Simulation summary

compound	space group	method	remark	Pugh ratio (K/G)	longitudinal sound velocity [km/s]	shear wave velocity [km/s]	Debye-averaged speed of sound [km/s]	Debye temperature [K]	theoretical minimum κL [W/mK]
Sc3Cu2Al4	C2/m	r²SCAN	metallic, and in good metals electrons carry most of the heat	1.46	6.68	4.00	4.42	508	1.2
orthorhombic Ir₂Ti₃V₃	Pmm2	r²SCAN	metallic, and in good metals electrons carry most of the heat	2.31	5.80	3.04	3.40	415	1.1
trigonal Mo₃S₄Se₂Te₂W	P3m1	r2SCAN+rVV10	metallic, and in good metals electrons carry most of the heat	1.49	3.82	2.28	2.52	275	0.62
monoclinic Cu₂Li₃O₄	C2/m	r²SCAN	metallic, and in good metals electrons carry most of the heat	1.76	5.64	3.21	3.57	498	1.5
monoclinic InMg₅Y₄	C2/m	r²SCAN	metallic, and in good metals electrons carry most of the heat	1.63	4.73	2.75	3.05	305	0.64
tetragonal Ag₄Ba₂SnZn₃	P-4m2	r²SCAN	metallic, and in good metals electrons carry most of the heat	3.62	3.20	1.44	1.62	167	0.40
MgCoRhGe	F-43m	r²SCAN	metallic, and in good metals electrons carry most of the heat	2.10	5.48	2.96	3.30	415	1.1
monoclinic lithium tetrafluoroaurate	C2/c	r²SCAN	-	1.84	2.99	1.68	1.87	238	0.64